orthorhombic ordered Sr<sub>0.5</sub>Ca<sub>1.5</sub>RhAgN [Fmmm] by vdW-DF2 => D(E) averaged from about 0.2 eV below to about 0.2 eV above E<sub>F</sub> 0.414 states/eV per atom
CsAlSe2 [C2/c] by HSE06 (remark: doubtful: it includes the strain energy of another functional's geometry) => E<sub>form</sub> -1.35 eV atom⁻¹